First-principles data

Calculations on CMo₄N₃Zr₈ (space group P-3m1, trigonal) (at 16 gigapascals) with r²SCAN yield a calculated VBM–CBM gap of 0.00 eV.
In the lab, AlAs (F-43m) shows a band gap of 2.16 eV (298 K). Calculations on wurtzite AlAs (space group P6₃mc, hexagonal) with rSCAN yield a calculated VBM–CBM gap of 2.10 eV.
Calculations on Cl₈HfZr (space group P2, monoclinic) ((001) biaxial strain, ε = +1%) with PBE+D3(BJ) yield a calculated VBM–CBM gap of 3.62 eV.
Calculations on AlBi₂O₆Ti (space group I4/m, tetragonal) (at 12 gigapascals) with rSCAN yield a calculated VBM–CBM gap of 0.00 eV.
Calculations on AlBr₂N₂Nb (space group Pm, monoclinic) with GLLB-SC yield a calculated VBM–CBM gap of 2.21 eV.
Calculations on Ge₃Si (space group P3m1, trigonal) with GGA-PBE (remark: doubtful: the gap is so narrow that the bands may be crossed or inverted) yield a calculated VBM–CBM gap of 0.10 eV.
With HSE06@PBE, we obtain for BaCl₂ (space group P-62m, hexagonal) (uniaxial [11-20] strain of -1.5%) a calculated VBM–CBM gap of 5.85 eV.
Calculations on C₃Hf₂NZr₂ (space group R-3m, rhombohedral) ((0001) biaxial strain, ε = -2.4%) with GGA-PBE yield a calculated VBM–CBM gap of 0.00 eV.
Calculations on TiVO3 (space group R-3) (+2% biaxial strain in the (11-20) plane, other dimensions held) with GGA-PBE yield a calculated VBM–CBM gap of 0.25 eV.
Calculations on BaInLaO₄ (space group I4mm, tetragonal) with PBE0@PBE yield a calculated VBM–CBM gap of 5.16 eV.
With r²SCAN, we obtain for Cu₆GaPb (space group Pmm2, orthorhombic) (uniaxial [100] strain of -3%) a calculated VBM–CBM gap of 0.00 eV.
Calculations on O₃Pb₂Sn (space group P2₁/m, monoclinic) (uniaxial [100] strain of -1.2%) with HSE06@PBE yield a calculated VBM–CBM gap of 0.99 eV.
When unstrained BP (F-43m) is measured, the band gap is 2.1 eV. With GW (G₀W₀@PBEsol), we obtain for zinc-blende BP (space group F-43m) (-3% uniaxial strain along [110]) a calculated VBM–CBM gap of 1.56 eV.
With RPBE, we obtain for ScSi2NbO8 (space group I-4m2) (+3.6% biaxial strain in the (001) plane, other dimensions held) a calculated VBM–CBM gap of 2.48 eV.
With LDA, we obtain for HfS₄Ti (space group P-3m1, trigonal) (uniaxial [0001] strain of +2.4%) a calculated VBM–CBM gap of 0.15 eV.
Calculations on AlGaInN₃ (space group P4mm, tetragonal) (cell parameters taken from ScInAlN₃) with r²SCAN yield a calculated VBM–CBM gap of 0.40 eV.
Calculations on MgZnTe2 (space group Cm) (Cm order with 54% unlike pairs) with HSE03 yield a calculated VBM–CBM gap of 2.07 eV.
With r2SCAN+SOC, we obtain for C₆HfNb₂Ta₂Ti (space group P3m1, trigonal) (+2.4% strain along the [0001] axis, no transverse cell relaxation) a calculated VBM–CBM gap of 0.00 eV.
When unstrained O2Ti (anatase, I41/amd) is measured, the band gap is 3.15 eV. Calculations on anatase O₂Ti (space group I4₁/amd, tetragonal) (uniaxial [110] strain of -2%) with HSEsol yield a calculated VBM–CBM gap of 3.59 eV.
With GW (G₀W₀@PBE), we obtain for CaCl2-type Br₂Ca (space group Pnnm, orthorhombic) ((100) biaxial strain, ε = +2.4%) a calculated VBM–CBM gap of 6.65 eV.
Calculations on Cl₂CuK (space group P4/mmm, tetragonal) with PW91 yield a calculated VBM–CBM gap of 0.19 eV.
With GW (G₀W₀@PBE), we obtain for AlN₂Sc (space group P4/mmm, tetragonal) a calculated VBM–CBM gap of 1.81 eV.
Calculations on Ge₈Si₅Sn₃ (space group Cm, monoclinic) (Cm-ordered, unlike-pair fraction 50%) with HSE yield a calculated VBM–CBM gap of 0.63 eV.
Calculations on AgPd (space group P3m1) (+2.4% biaxial strain in the (11-20) plane, other dimensions held) with GGA-PBE yield a calculated VBM–CBM gap of 0.00 eV.